Computed values

formula  space group  case  theory  remark  result
an isolated pair of neutral Ca and Lu atoms  -  lowest electronic state found, head-on collision, by centre-of-mass energy  scalar-relativistic r2SCAN  not checked against measurements  distance of closest approach (at 1000 eV) 0.601 Å; distance of closest approach (at 3000 eV) 0.4297 Å
NbN  #187  silicon interstitial defect (Siᵢ)  RPBE on r2SCAN geometries  not checked against measurements  solution energy (against bulk Si) 7.98 eV
amorphous phase of In-Ga-Zn-O with 1:1:2 cation stoichiometry  -  O atom (bonded to 1 Ga and 3 Zn; 3.40 Å from the defect) at an O vacancy (charge 0; the missing O was bonded to 2 In and 2 Zn; nearest metals Zn at 1.7 Å, In at 2.2 Å, In at 2.6 Å, Zn at 3.0 Å and Ga at 3.1 Å)  LAK on r2SCAN geometries  such values missed their lab check; a learned potential made the glass  quadrupole coupling C_Q of ¹⁷O 3.45 MHz
Sn segregant at the Σ3 (112)[11̄0] STGB in bcc Mo  -  most energetically favourable site, 1 impurity atom per 0.73 nm²  DFT (r2SCAN)  -  shortest Sn-Mo distance from the solute 2.80 Å; Bader charge of the Sn solute -0.24 e; Voronoi volume of the Sn solute 17.0 Å³
gas-phase dissociative electron attachment e⁻ + RhH(chd) → Rh(chd)⁻ + H  -  chd: 1,3-cyclohexadiene  B2GP-PLYP-D3(BJ)//ωB97X-D3(BJ)  not checked against measurements; spin-contaminated  thermochemical threshold energy at 0 K 2.75 eV
amorphous SiO₂ surface with 1.4 free OH/nm²  -  etch step (*O)3Si(OH) + HF(g) → (*O)2SiF(OH) + *OH (HF breaking the Si-O back bond, with a neighbouring group of the surface as the proton's relay), at the silicon atom originally bound to oxygen at 1.62, 1.63, 1.65 and 1.66 Å, with the 1.63 Å bond being cleaved, 1.45 nm² slab model  HSE06-D3(BJ)//r2SCAN+rVV10  not checked against measurements; one patch of a glass that a learned potential made; one site of one small amorphous model; the surface is metastable, as it has a lower form  adsorption energy before reaction (negative if bound) -0.36 eV
Te-substituted rutile TiO₂ (2 Te_Ti per 8-f.u. cell)  -  SG Cm, 1 SQS cell, unstressed, ideal-rutile axes a ≤ b  DFT (PBEsol)  not checked against measurements; the cell is polar, so this may be a frozen ferroelectric's response; undoped rutile TiO2 comes out much too soft; includes local shifts around the defects  ionic polarization from formal charges 25.0 μC/cm²
BN  F-43m  Ni on B's site, neutral, 3 unpaired electrons, 1e20 defects/cm³  r2SCAN + T-matrix and Boltzmann transport  this method missed its lab check; leaves out scattering by the defect's spin or reorientation  mean phonon-defect scattering rate (3 THz) 0.56 ns⁻¹; mean phonon-defect scattering rate (4 THz) 2.5 ns⁻¹; mean phonon-defect scattering rate (6 THz) 65 ns⁻¹; mean phonon-defect scattering rate (8 THz) 450 ns⁻¹; mean phonon-defect scattering rate (12 THz) 70 ns⁻¹; mean phonon-defect scattering rate (16 THz) 95 ns⁻¹
a-HfO₂ (6.7 OH/nm²)  -  reaction O-H* + HfCl4 → O-HfCl3* + HCl at a full inhibitor layer of bis(dimethylamino)dimethylsilane (bound by SiMe2(NMe2)2 + H* → SiC4H12N* + C2H7N; 1.7 per nm²), 1.19 nm² supercell, gas pressure 10 Pa  transition-state theory on optB88-vdW//r2SCAN+rVV10  not checked against measurements; one patch of a glass that a learned potential made; other bonds change too; with estimated vibrations  log10 of the reverse rate constant in s⁻¹ (250 °C) -4.0; Arrhenius activation energy of desorption of the gaseous product (250 °C) 0.34 eV; log10 of the rate constant of desorption of the gaseous product in s⁻¹ (250 °C) 10.9
amorphous InGaZnO4  -  one He atom, at one cell's bottleneck, in a ring of 2 Ga, 2 Zn and 4 O atoms, centred 1.26 Å from the nearest atom of the undisturbed glass, closest contact He to O 2.07 Å  r2SCAN on r2SCAN+rVV10 geometries  not checked against measurements; a learned potential made the glass; bonds of the glass change; the energy may include a settling of the glass  barrier to permeation (highest point of the easiest path through the glass, relative to the free gas) 1.80 eV; barrier to diffusion (highest point of the easiest path through the glass, relative to the lowest site) 1.54 eV
gaseous Ni(CH3C(O)CHC(CH2)O)(acac)  -  acac: acetylacetonate  ωB97X-D3(BJ)  a ground state's spin is unsure  dipole moment 1.26 D
Al on Si's site in a stack of amorphous SiO2 between W(110) electrodes with 1.8 more O per nm²  -  3.0 Å from the electrode's outer plane at interface 1, in the amorphous SiO2, at a site bonded to 4 O, 8.8×10¹³ per cm²  LAK  one site in one model; includes another atom's leaving its site  number of Bader electrons that the electrode gains from the defect -0.56; Bader charge of the Al atom 2.60 e
adsorbed CF₃COOH on clean anatase-TiO₂(101)  -  molecularly adsorbed at 0.86 per nm²  r2SCAN+rVV10  -  shortest bond from adsorbate O to surface Ti 2.14 Å; shortest hydrogen bond (O-H···O, from the adsorbate's H to the acceptor) 1.45 Å; largest change in O-H bond length on adsorption 0.082 Å; largest change in C-O bond length on adsorption -0.057 Å; largest change in C-F bond length on adsorption -0.013 Å
NH₃* + Br* → NH₂* + HBr* on γ-TiAl(110) (Al termination)  -  -  harmonic transition-state theory on rev-vdW-DF2  this method missed its lab check on barriers; a lower minimum lies just before the saddle  log10 of the forward rate constant in s⁻¹ (200 °C, per site at unit coverages) -2.1; log10 of the forward rate constant in s⁻¹ (300 °C, per site at unit coverages) 0.4; log10 of the forward rate constant in s⁻¹ (400 °C, per site at unit coverages) 2.1
3-atom Rh cluster on bare NiSi(010), in the setting Pnma, whose b is the shortest axis  -  lowest-energy configuration found, surface reaction allowed  r2SCAN+rVV10  this method missed its lab check; may include a change of the surface itself; it reacts with the surface, and a lower structure may well be missing; the thin slab distorts; the surface is metastable, as it has a lower form  binding energy per atom against isolated adatoms (positive if bound) -0.04 eV; energy per atom relative to the bulk metal -1.02 eV; binding energy per atom against free atoms (positive if bound) 6.81 eV
Y,Nb-codoped polar orthorhombic HfO₂ (Pca2₁) with 12.5% Y and 12.5% Nb on the cation sites  -  σ = 0, Hf₂₄Y₄Nb₄O₆₄ SQS (one configuration), homogeneous P reversal through P4_2/nmc  HSE06 on r2SCAN+rVV10 geometries  -  calculated band gap (at the transition state) 4.71 eV
bare wurtzite ZnO(10-10)  -  etch step CH3Cl(g) → CH3 (on 1 O) + Cl (on 2 Zn) (CH3Cl breaking its C-Cl bond), 1.34 nm² cell  rev-vdW-DF2//r2SCAN+rVV10  not checked against measurements  adsorption energy before reaction (negative if bound) -0.65 eV; reaction energy (from the separated reactants to the product) -1.40 eV
LiPdIn2  Fm-3m  r2SCAN structure  r2SCAN + Boltzmann transport with a constant mean free path  this method missed its lab check  apparent carrier density from the size of the mean Hall coefficient at 295 K 3.73 ×10²² cm⁻³; Hall mobility at 295 K per nm of mean free path 1.38 cm²/(V s)
wurtzite AlN doped with 8.33% Y on the cation sites  -  (0001) film, -3% biaxial strain, one Al₄₄Y₄N₄₈ SQS, single-domain  r2SCAN+rVV10  -  clamped-ion piezoelectric constant e33 -0.62 C/m²; internal-strain part of the piezoelectric constant e33 1.76 C/m²; clamped-ion elastic constant C33 493 GPa
zinc-blende BP  F-43m  Sn on P's site, charge -1, no free-carrier scattering, 1e20 defects/cm³, 300 K, relaxation-time approximation  PBEsol (partly with r2SCAN force constants) + T-matrix and Boltzmann transport  the same calculation in r2SCAN missed its lab check on dopants that give free carriers  phonon frequency (below which 50% of the heat is carried) 5.6 THz; phonon mean free path (below which 50% of the heat is carried) 110 nm
amorphous SiOCN with 11% H (modelled as Si40O40N18C10H14)  -  reaction Si-C + NH3 → Si-NH2 + H-C of one molecule with one Si-C bond, at one 1.98 Å bond picked for a low transition state and for a low product, with the attacked Si bonded to 2 O, 1 N and 1 C, and the leaving C to 2 H and 2 Si at angles of 97°, 109° and 140° to the bond  r2SCAN on r2SCAN+rVV10 geometries  not checked against measurements; the glass is a bond-switching model; other bonds change too  energy of the molecule beside the bond before it reacts (relative to the free gas and the empty glass) -0.11 eV
gas-phase dissociative electron attachment e⁻ + CF3OCF=CF2 → CF2CFO + CF3⁻  -  parent molecule: perfluoro(methyl vinyl ether)  ωB97M-V//ωB97X-D3(BJ)  not checked against measurements  thermochemical threshold energy at 0 K 0.57 eV
rearranged form of bare β-Si3N4(0001), after replacing 2 N by 3 O at 1.3 places per nm²  -  reaction 2 N(surface) + 3 H2O(g) → 3 O(surface) + 2 NH3(g), 1.50 nm² surface cell  rev-vdW-DF2//r2SCAN+rVV10  not checked against measurements; a rebuilt layer, which a real surface needn't reach; its edge-sharing tetrahedra may be unusually reactive  mean reaction energy (from zero up to this coverage) -4.71 eV; mean reaction energy (from 0.7 per nm² up to this coverage) -5.07 eV
c-Si  -  aluminum substitutional adjacent to an oxygen interstitial defect (Al_Si–Oᵢ), minimum-energy configuration at every charge state  hybrid DFT (HSE06)  -  transition level above valence band (+1/-1) 0.26 eV; pressure coefficient of the transition level's height above the valence band (+1/-1) 24 meV/GPa; pressure coefficient of the transition level's depth below the conduction band (+1/-1) -42 meV/GPa